Calculated properties

Compound & Space group & System & Method & Remark & Result \\
\hline
AuPd2RhMg4 & R-3m, #166 & - & PET-OMat-S (machine-learned potential) & without LO-TO splitting & ω_max(Γ) 286 cm⁻¹ \\
Cu13Au2 & P-1, #2 & substitutional palladium impurity at the gold site, 1 in 4 & PBEsol & - & density of states within about 0.4 eV of the Fermi energy 0.303 states/eV per atom \\
ThCs2Br6 & Fm-3m, #225 & - & PBEsol & - & atomic volume 38.3 A^3/atom \\
AuPS2 & - & free-standing 2D crystal & N12-SX & doubtful & IP 5.37 eV \\
Pb7Na2Cs6Sb & Cm, #8 & middle pair & rVV10 & doubtful: it includes the strain energy of another functional's geometry & binding energy Eb of the defect pair (negative for attraction) 0.257 eV \\
MgCd2Cl6 & - & neutral Cl vacancy (next to 3 Cd) in a sheet, 27-atom cell, from the pure elements & HSE06 & - & formation energy E_f 3.46 eV \\
Ta2WGe3Si3 & C2 & - & optB88-vdW & - & density of states within about 0.2 eV of the Fermi energy 0.259 states/eV per atom \\
ZnCoRhTa & F-43m, #216 & - & LDA & - & density of states within about 0.2 eV of the Fermi energy 0.882 states/eV per atom; average Fermi velocity 2.508 10⁵ m/s; maximum spin magnetic moment on a single atom 0.000 Bohr magnetons \\
Hg2CdSSe2 & Cmc2_1, #36 & - & PET-OMAD-S (machine-learned potential) & - & lowest zone-center optical phonon frequency (negative if imaginary) 20.10 cm⁻¹ \\
Mg2TaPd9 & P4/mmm & neutral Pd vacancy (site 4 of 4), 24-atom cell, from the pure elements & PET-OMAD-S (machine-learned potential) & - & formation energy E_f 2.00 eV \\
CdPb2SeTe2(11-20) slab & P3m1, #156 & 10.9 Å film & BLYP & doubtful: it includes the strain energy of another functional's geometry & surface energy 0.06 J m-2 \\
In3Ga3As2Sb4 & Cm & neutral In-on-Sb antisite (next to 4 In), 36-atom cell & r²SCAN & - & calculated HOMO-LUMO energy gap ΔEHL 0.000 eV \\